We ran DFT-r2SCAN on the W_{Mo} defect in tetragonal GaMn2Mo [P4/mmm] (12.5% W substitution) (remark: doubtful) and found that its electronic density of states near the Fermi level (within about 0.4 eV) is 0.736 states/eV per atom, its spin polarisation of the electronic states near the Fermi level is 40.40 %, its total magnetization of the cell is 39.32 μ_B and its maximum local spin moment is 2.931 μ_B.
When the V_{Sc}[0] defect in orthorhombic Al3Cu2CoZrSc2 [Amm2] (periodic cell with 36 atoms) is calculated with DFT-PBEsol, the electronic density of states near the Fermi level (within about 0.4 eV) is 0.855 states/eV per atom.
When Zr substituting for Ti in Ti2In3 [P4/m] (1 in 12) is calculated with WC, the electronic density of states near the Fermi level (within about 0.4 eV) is 0.683 states/eV per atom.
When a neutral Y vacancy in YPt5As [P4/mmm] (28-atom cell) is calculated with DFT-r2SCAN, the electronic density of states near the Fermi level (within about 0.4 eV) is 0.342 states/eV per atom.